Simulation summary

compound, case, functional, remark, ferroelectric modulation of the electron barrier height (polarisation away from minus towards the electrode) [eV]
ferroelectric Pca2_1 Hf0.5Zr0.5O2(001) film sandwiched between W(110) electrodes under short-circuit conditions, "8 cation planes thick, ordered alloy, bcc W strained to fit the film, abrupt single-domain model, polarization counted from cubic fluorite, with Y in place of all the outermost cations and 1/2 O removed for each outermost cation at its top interface, at the bottom electrode", PBEsol with a finer k-mesh on r²SCAN+rVV10 geometries, the same calculation in r2SCAN+rVV10 missed its lab check; includes any change in the interface's bonding, -0.53